r2SCAN meta-GGA predicts that TiAsS (Immm, no. 71) has an interband ε_2 at 0.5 eV of 33, an interband ε_2 at 0.75 eV of 15, an interband ε_2 at 1 eV of 12, an interband ε_2 at 1.25 eV of 15, an interband ε_2 at 1.5 eV of 18 and an interband ε_2 at 2 eV of 25.

r2SCAN meta-GGA predicts that Zr3Cu4Si4 (Immm, no. 71) has an interband ε_2 at 0.5 eV of 41, an interband ε_2 at 0.75 eV of 22, an interband ε_2 at 1 eV of 21, an interband ε_2 at 1.25 eV of 19, an interband ε_2 at 1.5 eV of 17 and an interband ε_2 at 2 eV of 20.

r2SCAN meta-GGA predicts that MgNi6In8 (R-3) has an interband ε_2 at 3 eV of 13 and an interband ε_2 at 5 eV of 8.3.

r2SCAN meta-GGA predicts that ZrMnSi (P-62m) has an interband ε_2 at 3 eV of 14 and an interband ε_2 at 5 eV of 10.